Computed values

Task: estimate the DFT-PBEsol result for tetragonal Rb2CaCl2I2 (I4/mmm) (+1% biaxial strain in the (001) plane).
Answer: strain-induced change in total energy 1.102 meV/atom and average in-plane stress (tensile positive) 0.464 GPa

Q: What does DFT-r2SCAN give for chalcopyrite ZnSiP2 (+1.5% biaxial strain in the (001) plane, other dimensions held)?
A: The strain-induced change in total energy is 5.256 meV/atom and the average in-plane stress (tensile positive) is 2.974 GPa.

Task: estimate the DFT-PBEsol result for rhombohedral Li3NbS3Te (R3m) (+2% biaxial strain in the (0001) plane, other dimensions held).
Answer: strain-induced change in total energy 1.727 meV/atom and average in-plane stress (tensile positive) 0.467 GPa

Task: estimate the DFT (LDA) result for scheelite-type BaWO4 (+3% biaxial strain in the (001) plane).
Answer: strain-induced change in total energy 9.750 meV/atom and average in-plane stress (tensile positive) 3.348 GPa

Task: estimate the r²SCAN+D3(BJ) result for monoclinic HfSn2S4Se2 (Cm) (+1.2% biaxial strain in the (001) plane).
Answer: strain-induced change in total energy 3.088 meV/atom and average in-plane stress (tensile positive) 1.688 GPa

Q: What does SevenNet-l3i5+D3(BJ) (machine-learned potential) give for tetragonal YScIn2N4 (P4mm) (-2% biaxial strain in the (001) plane)?
A: The strain-induced change in total energy is 11.00 meV/atom and the average in-plane stress (tensile positive) is -7.101 GPa.

Task: estimate the revTPSS result for Mg3ZnO4 (Pm-3m) (-1% biaxial strain in the (001) plane).
Answer: strain-induced change in total energy 2.502 meV/atom and average in-plane stress (tensile positive) -3.421 GPa

Q: What does DFT-r2SCAN give for rhombohedral MgCdZnS3 (R3m) (+2% uniaxial strain along [11-20])?
A: The strain-induced change in total energy is 1.661 meV/atom and the uniaxial normal stress (compression negative) is 1.171 GPa.

Task: estimate the DFT (LDA) result for Sn6Si3Ge (R3m) (+1% uniaxial strain along [11-20]).
Answer: strain-induced change in total energy 0.645 meV/atom and uniaxial normal stress (compression negative) 0.837 GPa

Task: estimate the r²SCAN+D3(BJ) result for chalcopyrite CuAlS2 (I-42d) (+3% uniaxial strain along [001]).
Answer: strain-induced change in total energy 3.424 meV/atom and uniaxial normal stress (compression negative) 2.095 GPa

Task: estimate the PET-OMAD-S (machine-learned potential) result for rhombohedral HgZn5S4Te2 (R3) (+4.5% shear strain between [11-20] and [0001]).
Answer: strain-induced change in total energy 3.048 meV/atom and shearing stress 0.954 GPa

Task: estimate the DFT-PBEsol result for VBiO5 (C2/c) (+1.5% biaxial strain in the (001) plane, other dimensions held).
Answer: strain-induced change in total energy 2.385 meV/atom and average in-plane stress (tensile positive) 1.606 GPa

Q: What does PET-OMAD-S+D3(BJ) (machine-learned potential) give for tetragonal Al2BAs3 (I-4m2) (-0.75% biaxial strain in the (001) plane)?
A: The strain-induced change in total energy is 0.913 meV/atom and the average in-plane stress (tensile positive) is -1.038 GPa.

Q: What does PET-OMAD-S (machine-learned potential) give for monoclinic Ga2AlB3N2P4 (Cm) (+1.5% biaxial strain in the (001) plane, other dimensions held)?
A: The strain-induced change in total energy is 5.700 meV/atom and the average in-plane stress (tensile positive) is 4.569 GPa.

Task: estimate the PET-OMat-S (machine-learned potential) result for tetragonal TaPt8 (I4/mmm) (+0.8% uniaxial strain along [100]).
Answer: strain-induced change in total energy 0.659 meV/atom and uniaxial normal stress (compression negative) 1.647 GPa

Q: What does EAM (force field) give for B2 CoFe (Pm-3m) (-1% biaxial strain in the (111) plane)?
A: The strain-induced change in total energy is 2.941 meV/atom and the average in-plane stress (tensile positive) is -4.208 GPa.

Q: What does PET-OMAD-S (machine-learned potential) give for GaN (+3% shear strain between [0001] and [1-100])?
A: The strain-induced change in total energy is 2.832 meV/atom and the shearing stress is 2.616 GPa.

Q: What does HSEsol give for YTaAs (I4/mmm) (+0.75% biaxial strain in the (001) plane)?
A: The strain-induced change in total energy is 2.065 meV/atom and the average in-plane stress (tensile positive) is 2.103 GPa.

Task: estimate the DFT-r2SCAN result for α-quartz SiO2 (P3221) (+6.75% shear strain between [1-100] and [0001]).
Answer: strain-induced change in total energy 11.30 meV/atom and shearing stress 4.355 GPa

Q: What does SevenNet-0 (machine-learned potential) give for tetragonal VNi6Bi (P4/mmm) (-3% biaxial strain in the (001) plane)?
A: The strain-induced change in total energy is 18.38 meV/atom and the average in-plane stress (tensile positive) is -8.870 GPa.

Task: estimate the N12 result for brookite TiO2 (Pbca) (+6.75% shear strain between [100] and [001]).
Answer: strain-induced change in total energy 15.30 meV/atom and shearing stress 6.851 GPa

Task: estimate the GFN1-xTB (tight binding) result for 1T-PtS2 (P-3m1) (+2.25% shear strain between [1-100] and [0001]) (remark: doubtful: it relaxed to a cell whose proportions differ from the given one's by over 8%).
Answer: strain-induced change in total energy -48.11 meV/atom and shearing stress 1.460 GPa

Q: What does rVV10 give for α-PbO (P4/nmm) (+3% biaxial strain in the (110) plane)?
A: The strain-induced change in total energy is 9.525 meV/atom and the average in-plane stress (tensile positive) is 2.300 GPa.

Task: estimate the DFT-HSE06 result for hexagonal Ta3AlC2 (P63/mmc) (+1.5% uniaxial strain along [0001]).
Answer: strain-induced change in total energy 3.279 meV/atom and uniaxial normal stress (compression negative) 5.425 GPa

Q: What does PBEsol+D3(BJ) give for trigonal In2GaP3 (P3m1) (-0.75% biaxial strain in the (0001) plane)?
A: The strain-induced change in total energy is 1.425 meV/atom and the average in-plane stress (tensile positive) is -1.187 GPa.

Q: What does DFT-PBEsol give for SrHOI (P63mc) (-2% biaxial strain in the (0001) plane)?
A: The strain-induced change in total energy is 4.550 meV/atom and the average in-plane stress (tensile positive) is -1.719 GPa.

Q: What does DFT-r2SCAN give for tetragonal HfZrN2O (I4mm) (+0.5% uniaxial strain along [110])?
A: The strain-induced change in total energy is 0.301 meV/atom and the uniaxial normal stress (compression negative) is 1.214 GPa.

Task: estimate the PET-OMAD-S (machine-learned potential) result for orthorhombic Cs2PtCl2Br2 (Pmm2) (-2% biaxial strain in the (001) plane).
Answer: strain-induced change in total energy 2.236 meV/atom and average in-plane stress (tensile positive) -0.488 GPa

Task: estimate the GFN1-xTB (tight binding) result for trigonal B4P3Sb (P3m1) (+0.5% uniaxial strain along [1-100]).
Answer: strain-induced change in total energy 0.314 meV/atom and uniaxial normal stress (compression negative) 1.528 GPa

Task: estimate the PET-OMat-S+D3(BJ) (machine-learned potential) result for tetragonal Li2ClI (I-42d) (+1.5% biaxial strain in the (001) plane).
Answer: strain-induced change in total energy 0.603 meV/atom and average in-plane stress (tensile positive) 0.237 GPa

Q: What does MACE-MPA-0 (machine-learned potential) give for tetragonal Ba2BeN2 (I4/mmm) (+0.75% uniaxial strain along [100])?
A: The strain-induced change in total energy is 0.227 meV/atom and the uniaxial normal stress (compression negative) is 0.473 GPa.

Q: What does DFT-PBEsol give for orthorhombic SnSiO4 (Cmmm) (-1.5% biaxial strain in the (001) plane)?
A: The strain-induced change in total energy is 6.281 meV/atom and the average in-plane stress (tensile positive) is -6.670 GPa.